Computed values

## Sb2Al2N3P (space group P3m1, no. 156)
HSE results
E_f: -0.25 eV atom⁻¹

## Sc2O2Te (space group P-3m1, no. 164)
SevenNet-0 (machine-learned potential) results
E_f: -2.71 eV atom⁻¹

## K3H2F (space group I4/mmm)
r²SCAN results
E_f: -1.16 eV atom⁻¹

## KRb3Zn2Se4 (space group Cm, no. 8)
r²SCAN results
E_f: -1.23 eV atom⁻¹

## In3Ga3Sb2As2P2 (space group Cm, no. 8)
r2SCAN+D3(BJ)-ATM results
E_f: -0.30 eV atom⁻¹

## TiCrRu5Ir (space group Amm2, no. 38)
r²SCAN results
E_f: -0.11 eV atom⁻¹

## Y3InN (space group Pm-3m, no. 221)
rMS-RPBEl results
remark: doubtful: it includes the strain energy of another functional's geometry
E_f: -1.01 eV atom⁻¹

## HfSnO4 (space group P21/m, no. 11)
r²SCAN results
E_f: -2.81 eV atom⁻¹

## SrCd2F6 (space group P-31m, no. 162)
GGA-PBEsol results
E_f: -2.71 eV atom⁻¹

## NbV2B6 (space group P6/mmm)
HSE results
remark: doubtful: it includes the strain energy of another functional's geometry
E_f: -0.77 eV atom⁻¹

## Rh3AsP (space group I212121, no. 24)
WC results
remark: doubtful: it includes the strain energy of another functional's geometry
E_f: -0.55 eV atom⁻¹

## AgCu2Sn (space group Amm2, no. 38)
GGA-PBEsol results
E_f: 0.03 eV atom⁻¹

## ScAlSn (space group I4/mmm)
GGA-PBEsol results
E_f: -0.50 eV atom⁻¹

## WSi (space group P213, no. 198)
MACE-MPA-0 (machine-learned potential) results
E_f: -0.20 eV atom⁻¹

## Cs2Pd2CoS4 (space group Fmmm, no. 69)
N12 results
E_f: -0.67 eV atom⁻¹

## Ca2BiSb2 (space group Immm, no. 71)
DFT-LDA results
E_f: -0.77 eV atom⁻¹